Calculated properties

Task: estimate the r2SCAN+rVV10 result for NiAl2S4 (space group P-3m1).
Answer: maximum local magnetic moment 1.43 Bohr magnetons, saturation magnetic polarisation J_s 0.00 T and energy gain of the FM state over the most stable alternative spin configuration -3 meV per magnetic atom

Task: estimate the HSE06 result for Ni13Fe2O16 (space group C2/m).
Answer: maximum local magnetic moment 3.96 Bohr magnetons, saturation magnetic polarisation J_s 0.00 T and energy gain of the FM state over the most stable alternative spin configuration -95 meV per magnetic atom

Task: estimate the r2SCAN result for Ti2Co3Ni3 (space group P63/mmc).
Answer: maximum local magnetic moment 1.25 Bohr magnetons, saturation magnetic polarisation J_s 0.36 T, magnitude of the spin polarisation of the Fermi-level density of states 75 % and energy gain of the FM state over the most stable alternative spin configuration 70 meV per magnetic atom

Task: estimate the r2SCAN+U result for Ca3Mg21Mn4O32 (space group Cmmm).
Answer: maximum local magnetic moment 2.66 Bohr magnetons, saturation magnetic polarisation J_s 0.00 T and energy gain of the FM state over the most stable alternative spin configuration -2 meV per magnetic atom